Calculations on Ca<sub>4</sub>ZnO<sub>5</sub> (space group #79) with rigid-ion Morse (force field) yield a Voigt–Reuss–Hill shear modulus of 67.44 GPa, an E<sub>Hill</sub> of 170.1 GPa, a C11 of 242.5 GPa, a C12 of 77.97 GPa, a C13 of 50.12 GPa and a C33 of 230.5 GPa.
With DFT (r2SCAN), we obtain for Cs<sub>2</sub>KRhCl<sub>6</sub> (space group #225) (remark: without LO-TO splitting) a highest optical phonon frequency at Γ of 320 1/cm.
Calculations on K<sub>3</sub>AgCl<sub>4</sub> (space group #65) with mTASK (remark: doubtful) yield a hole effective mass (harmonic mean over directions) of 8.357 m_0.
With Stillinger-Weber (force field), we obtain for ordered Cd<sub>0.2</sub>Zn<sub>0.8</sub>S (space group #160) a wavenumber of the lowest-lying optical phonon at the Brillouin zone centre (negative if imaginary) of 46.77 1/cm.
With r²SCAN+D3(BJ), we obtain for VPt<sub>2</sub>S<sub>5</sub>Se (space group #156) a DOS near E<sub>F</sub> (about ±0.2 eV) of 0.230 states/eV per atom, a DOS spin polarization near E<sub>F</sub> of 70.37 % and a largest local spin magnetic moment μ<sub>spin</sub> of 1.319 μ_B.
With DFT (r2SCAN), we obtain for HfIn<sub>3</sub>N<sub>4</sub> (space group #221) a B<sub>0</sub> of 188 GPa.
Calculations on Rb<sub>2</sub>PdS<sub>2</sub> (space group #71) (under uniaxial strain of +0.5% in the [100] direction) with PET-MAD-S 1.6 (machine-learned potential) yield an average volume per atom of 26.4 Å3/atom.
Calculations on Rb<sub>2</sub>PbF<sub>2</sub>Cl<sub>2</sub> (space group #139) (at the lattice parameters of Cs<sub>2</sub>PbF<sub>2</sub>Cl<sub>2</sub>) with SevenNet-l3i5 (machine-learned potential) (remark: without LO-TO splitting) yield a highest optical phonon frequency at Γ of 184 1/cm.
With PBEsol+DMFT, we obtain for CoSnCl<sub>5</sub>F (space group #1) (at 1 GPa) a largest persistent d-electron local moment in the paramagnet of 2.961 μ_B and a maximum instantaneous local moment of a d shell of 2.973 μ_B.
Calculations on Lu<sub>2</sub>AlGaN<sub>4</sub> (space group #12) with mTASK (remark: doubtful) yield an electron effective mass of 0.35 m_0.
With DFT (PBEsol), we obtain for V<sub>4</sub>Co<sub>4</sub>SiGe<sub>3</sub> (space group #215) a Voigt–Reuss–Hill shear modulus of 99.65 GPa, an E<sub>Hill</sub> of 256.3 GPa, a highest Γ-point phonon frequency of the simulation cell of 384.3 1/cm, a ΔE<sub>mix</sub> vs. F-43m VCoGe and F-43m VCoSi of 0.334 meV atom⁻¹, a VRH Poisson's ratio of 0.286 and a polycrystalline longitudinal elastic wave velocity v<sub>l</sub> of 6.827 km s⁻¹.
With r²SCAN+rVV10, we obtain for CaLaCd<sub>2</sub>Si<sub>2</sub> (space group #44) a DOS near E<sub>F</sub> (about ±0.4 eV) of 0.473 states/eV per atom.
With DFT (r2SCAN), we obtain for BaSrTe2 (space group R3m) a calculated VBM–CBM gap of 2.09 eV.
With DFT (r2SCAN), we obtain for AuNi (space group #221) an E<sub>f</sub> of 0.15 eV per atom.
With PET-MAD-S 1.6 (machine-learned potential), we obtain for rubidium hexafluorozirconate (space group #225) a polycrystalline longitudinal elastic wave velocity v<sub>l</sub> of 2.525 km s⁻¹, an isotropic aggregate V<sub>S</sub> of 1.121 km s⁻¹ and a θ<sub>D</sub> from the mean sound velocity of 141.4 K.
With DFT (PBEsol), we obtain for Mg<sub>2</sub>Ag<sub>4</sub>Si<sub>2</sub>Se<sub>5</sub>S<sub>3</sub> (space group #1) an average volume per atom of 23.0 Å3/atom.
With rVV10, we obtain for SrCaBi4O8 (space group Cm) (-1.2% biaxial strain in the (100) plane) an E<sub>strain</sub> of 1.274 meV atom⁻¹ and a mean in-plane stress σ<sub>∥</sub> (positive = tensile) of -0.934 GPa.
Calculations on antifluorite dimagnesium carbide with DFT (r2SCAN) yield an ε<sub>s</sub> of 15.1.
With GFN1-xTB (tight binding), we obtain for 3R-NbS2 (space group R3m) (+4.5% shear strain between [11-20] and [0001]) (remark: doubtful: it relaxed to a cell whose proportions differ from the given one's by over 8%) a wavenumber of the lowest-lying optical phonon at the Brillouin zone centre (negative if imaginary) of 145.2 1/cm.
Calculations on MgHg<sub>3</sub>SeTe<sub>3</sub> (space group #160) (-1.6% biaxial strain parallel to (0001)) with r²SCAN+D3(BJ)-ATM yield an E<sub>strain</sub> of 3.980 meV atom⁻¹ and a mean in-plane stress σ<sub>∥</sub> (positive = tensile) of -1.213 GPa.
With MACE-MPA-0+D3(BJ) (machine-learned potential), we obtain for Sr2GaNbO6 (space group I4/m) a wavenumber of the lowest-lying optical phonon at the Brillouin zone centre (negative if imaginary) of -30.29 1/cm.
Calculations on ordered Si<sub>0.75</sub>Ge<sub>0.25</sub> (space group #225) (at the lattice parameters of Ga<sub>3</sub>Ge) with DFT (PBEsol) (remark: doubtful: the k-mesh, or the interpolation on it, may be too coarse) yield a DOS near E<sub>F</sub> (about ±0.2 eV) of 0.468 states/eV per atom and a ⟨v<sub>F</sub>⟩ of 13.50 10⁵ m/s.
With DFT (r2SCAN), we obtain for Na<sub>2</sub>InGaS<sub>4</sub> (space group #82) (at the lattice parameters of Na<sub>2</sub>InGaSe<sub>4</sub>) (remark: without LO-TO splitting) a highest optical phonon frequency at Γ of 322 1/cm.
Calculations on Y<sub>2</sub>ZrP<sub>3</sub> (space group #139) (-1% biaxial strain parallel to (001)) with DFT (r2SCAN) yield a cell parameter a of 3.881 Å, a lattice parameter c of 16.61 Å, a crystal density of 4.806 g/cc, an avg. NN distance r<sub>NN</sub> of 2.714 Å, a minimum first-shell coordination distance d<sub>min</sub> of Zr of 2.684 Å and a distance from Zr to its farthest first-shell neighbor of 2.744 Å.